DFT results

r2SCAN predicts that a neutral gallium-on-arsenic antisite (Ga_As) (site 3 of 4) in GaB5As6 (Pmm2) (cell size N_atoms = 24) has a mean outward NN displacement Δr around the defect of 0.056 angstrom and a maximum displacement of a host atom from its unrelaxed position of 0.069 angstrom.
HSE06@PBE gives the (100) surface plane of K2NiF4-type Ba2ZrS4 (thickness t = 9.9 Å) an ionization energy of 5.18 eV.
revPBE+D3 predicts that the (11-20) surface plane of Ga2InAsSb2 (P3m1) (thickness t = 4.3 Å) has an electron affinity (EA) of 3.40 eV.
PBEsol gives a neutral aluminum-site vacancy (V_Al) (site 2 of 4) in Al8As7Sb (C2) (cell size N_atoms = 32) a mean outward NN displacement Δr around the defect of -0.354 angstrom and a maximum displacement of a host atom from its unrelaxed position of 0.832 angstrom.
r2SCAN predicts that Zr substituting for Hf in Hf3InN4 (Pm-3m) (1 in 24) (remark: doubtful) has a density of states within about 0.4 eV of the Fermi energy of 0.329 states/eV per atom.
PBE+D3(BJ) predicts that Janus PtSSe (remark: doubtful) has a density of states within about 0.2 eV of the Fermi energy of 0.148 states/eV per atom.
LDA predicts that the (100) surface plane of hafnium titanate (P-42_1m) (thickness t = 9.3 Å) has a calculated min. direct gap of 2.941 eV.
r2SCAN predicts that BaSrHfTiO6 (F-43m) (remark: doubtful: it includes the strain energy of another functional's geometry) has an enthalpy of mixing ΔH_mix from the I4mm end members BaSrTi2O6 and BaSrHf2O6 of 2.458 meV atom⁻¹.
rSCAN predicts that a neutral zirconium-site vacancy (V_Zr) in HfZrCN (R3m) (28 atoms per supercell, pure elements as reference) (remark: doubtful: it includes the strain energy of another functional's geometry) has a defect formation energy of 5.21 eV.
PBE predicts that delafossite PtCoO2 has an E_f of -0.86 eV/atom.
In experiments on GeTe (R3m), the optical gap is 0.5 eV. LDA gives α-germanium telluride a calculated E_gap of 0.47 eV.
LDA predicts that the (100) surface plane of Ir3Ni2 (C2/m) (thickness t = 11.3 Å) (remark: doubtful: it includes the strain energy of another functional's geometry) has a surface energy γ of 3.59 J/m^2.
LDA gives a sheet of PbSe (Cmcm) (2 layers) an ionization energy of 4.57 eV.
r2SCAN predicts that the (100) surface plane of LaNiBN (P4/nmm) (thickness t = 7.5 Å) (remark: doubtful: it includes the strain energy of another functional's geometry) has a surface energy γ of 1.66 J/m^2.
r2SCAN predicts that the (11-20) surface of GaAlO3 (R-3) (9.9 Å film) has an electron affinity (EA) of 4.30 eV.
PW91 gives the (0001) surface plane of alpha-gallium(III) oxide (thickness t = 4.5 Å) (remark: doubtful: it includes the strain energy of another functional's geometry) a surface energy γ of 1.24 J/m^2.
PBEsol predicts that aluminum replacing silicon (Al_Si) in Mg2GeSiN4 (P2_1) (substitution level 1/4) (remark: doubtful: the moment doesn't fit the electron count, so bands are partly filled on this k-mesh) has a total magnetization of the cell of 0.870 μB and a largest atomic spin magnetic moment of 0.117 μB.
As measured, SiO2 (amorphous) has an electron affinity of 0.9 eV (298 K). PBEsol+D3(BJ) predicts that the (110) surface of orthorhombic tridymite (SiO2) (C2221) (13.1 Å film) has an electron affinity (EA) of 4.76 eV.
PBE+D3(BJ) predicts that a sheet of InSb3Te6 (Cm) (2 layers) has a mean NN distance of 2.992 angstrom, a vertical height h between the lowest and highest atoms of 17.31 angstrom and an average interlayer spacing of 9.965 angstrom.
PBE+D3 predicts that a 2D sheet of Bi3SbSe3Te3 (Pm) (layer number N = 1) (remark: doubtful: it includes the strain energy of another functional's geometry) has an E_f of -0.19 eV/atom.
Stillinger-Weber (force field) gives Cd2HgS2Se (P3m1) a VRH shear modulus G of 31.94 GPa, an isotropic Young's modulus in the Voigt–Reuss–Hill (VRH) scheme of 81.52 GPa, an elastic modulus C11 of 106.5 GPa, an elastic modulus C12 of 39.36 GPa, an elastic modulus C13 of 36.14 GPa and an elastic modulus C33 of 109.9 GPa.
PBE predicts that the (010) surface plane of In3PAsSb (Imm2) (thickness t = 8.9 Å) has an ionization energy of 4.70 eV.
LDA predicts that Co substituting for B in ScBSe3 (I-4m2) (under -1.5% of biaxial strain in the (001) plane (on the ordered crystal's own axes), 1 in 5) (remark: doubtful: it includes the strain energy of another functional's geometry) has a substitution energy of -0.31 eV.
PBEsol gives the (010) surface of Pd2GeSi (P21/m) (6.9 Å film) a workfunction of 4.58 eV.
PBE+D3(BJ) predicts that ZrSnSe4 (P2/m) has an E_f of -0.79 eV/atom.
Experiment gives Li3Bi (Fm-3m) a band gap of 0.7 eV (thermal gap). r2SCAN gives cubic lithium bismuthide a calculated largest gap near E_F of 0.759 eV and a calculated HOMO-LUMO gap of 0.759 eV.
SevenNet-0 (machine-learned potential) predicts that RuCo (R-3m) (remark: not the ground state) has a cell volume per atom of 12.4 Å3/atom.
PBEsol predicts that MnFe2Co (Imma) has a mass density of 8.511 g/cm³, a mean NN distance of 2.427 angstrom, a unit-cell edge length a of 5.571 angstrom, a length of lattice vector b of 5.617 angstrom, a unit-cell edge length c of 5.626 angstrom and an average distance d_avg from Fe to the 8 nearest atoms of 2.427 angstrom.
revPBE gives the (101) surface of CoNiSi4 (P4/mmm) (9.2 Å film) a workfunction of 4.95 eV.
LDA gives a 2D sheet of Ge2P2Te (P-3m1) (layer number N = 1) an E_f of 0.17 eV/atom.
PBE+D3(BJ) gives a 2D sheet of 1T-titanium diselenide (number of layers: 4) a workfunction of 5.36 eV.
MACE-MPA-0 (machine-learned potential) predicts that YScTaNbO8 (P2) has a B_0 of 136 GPa.